Simulation summary

When lanthanum lutetium iridium telluride (La₂Lu₄IrTe₂) (Amm2, No. 38) is calculated with DFT (LDA) (remark: doubtful: it includes the strain energy of another functional's geometry), the ΔH_mix relative to La₆IrTe₂ (P6̄2m) and Lu₆IrTe₂ (P6̄2m) is 123.4 meV per atom.
We ran DFT-PBEsol on the (110) surface of strontium copper manganese selenide (SrCuMnSe₃) (Cmcm, No. 63) (3.7 Å film) and found that its surface energy σ is 0.5 J/m².